Q: What does DFT (PBEsol) give for the neutral point defect Oᵢ in cubic Laves phase MgCu₂ (24-atom cell)?
A: The D(E) averaged from about 0.4 eV below to about 0.4 eV above EF is 0.342 states/eV per atom.

Task: estimate the DFT (PBEsol) result for zinc-blende GaP (110) (7.7 Å film).
Answer: mean NN distance 2.333 Å, slab thickness d between the centres of the outermost atoms 6.215 Å and shortest interatomic distance d_min 2.321 Å

Q: What does PW91 give for the neutral point defect V_O in CdSnMoO₆ (P312) (27-atom cell, from the pure elements) (remark: doubtful: it includes the strain energy of another functional's geometry)?
A: The ΔEf is 3.42 eV.

Task: estimate the SevenNet-0 (machine-learned potential) result for Mg₂MnB₆ (001) (C2/m) (6.1 Å film).
Answer: surface formation energy 1.56 J m-2

In experiments on KCl (Fm-3m), the electron affinity is 0.413 eV.
Q: What does PBE+D3 give for B1 KCl (001) (18.7 Å film)?
A: The EA is 1.14 eV.

Task: estimate the SCAN result for a two-dimensional (2D) nanosheet of Sb₄Se₃S₃ (remark: doubtful: it includes the strain energy of another functional's geometry).
Answer: mixing energy relative to isostructural Sb₂S₃ and Sb₂Se₃ sheets 7.675 meV atom⁻¹

Task: estimate the DFT (PBE) result for the neutral point defect Oᵢ in WN (P6₃mc) (36-atom cell, N-rich).
Answer: ΔEf -1.03 eV

Q: What does PET-OMAD-S+D3(BJ) (machine-learned potential) give for HfSn₂S₆ (C2/m)?
A: The G_VRH is 25.82 GPa, the isotropic Young's modulus in the Voigt–Reuss–Hill (VRH) scheme is 64.22 GPa and the isotropic Poisson ratio (VRH) is 0.244.

Q: What does DFT (PBE) give for NbMo₅ (Cmmm)?
A: The atomic volume is 16.3 Å³/atom.

Q: What does DFT-LDA give for the neutral point defect V_Te (site 7 of 7) in ScGeBi₃Te₇ (P3m1) (36-atom cell) (remark: doubtful: the moment doesn't fit the electron count, so bands are partly filled on this k-mesh)?
A: The M_tot per cell is 0.972 μ_B and the maximum local spin moment is 0.225 μ_B.

Task: estimate the HSE06@PBE result for MgZnSi₂O₆ (R3).
Answer: calculated widest gap in the density of states around EF 6.604 eV and calculated energy separation between the highest filled and lowest empty states 6.604 eV

Q: What does DFT (r2SCAN) give for SnSi₃ (R3m)?
A: The cell parameter a is 4.044 Å and the unit cell dimension c is 19.91 Å.

Q: What does DFT (PBE) give for the (0001) surface of LiFe6Ge4 (R-3m) (6.4 Å film)?
A: The D(E) averaged from about 0.2 eV below to about 0.2 eV above EF is 0.732 states/eV per atom, the spin polarization around the Fermi energy is -26.66 % and the maximum local spin moment is 2.076 μ_B.

Task: estimate the DFT (PBEsol) result for the (001) surface of FeMoSi2 (P21) (9.4 Å film).
Answer: surface formation energy 2.69 J m-2

Task: estimate the DFT (PBEsol) result for In₂Ga₃AlSb₄As₂ (Cm).
Answer: energy of mixing ΔE_mix (reference states: In₂Ga₃AlAs₆ and In₂Ga₃AlSb₆, both in space group Cm) 28.11 meV atom⁻¹

Q: What does DFT (PBE) give for the point defect Au_Ni in C1b NiMnSb (1 in 8)?
A: The cell parameter a is 5.980 Å, the ⟨dNN⟩ (dopant site, 8-fold coordination) is 2.717 Å and the relative change in volume per atom is 3.650 %.